First-principles data

hcp Ru (10-13)[1-210] symmetrical tilt grain boundary containing Zn, solute concentration per unit boundary area: 1.5 nm⁻² | RPBE (remark: the same calculation in r2SCAN missed its lab check) | lowest segregation energy E_seg,min with respect to the most stable solute site in bulk Ru (negative if bound): -0.60 eV